Simulation summary

Calculations on pyrite-type GeN2 [Pa-3] with DD-PBE0+SOC yield a calculated widest gap near the Fermi level of 3.826 eV and a calculated gap between filled and empty levels of 3.826 eV.

With GGA-PBEsol, we obtain for TiSiC2 [P3m1] a formation energy of -0.09 eV per atom.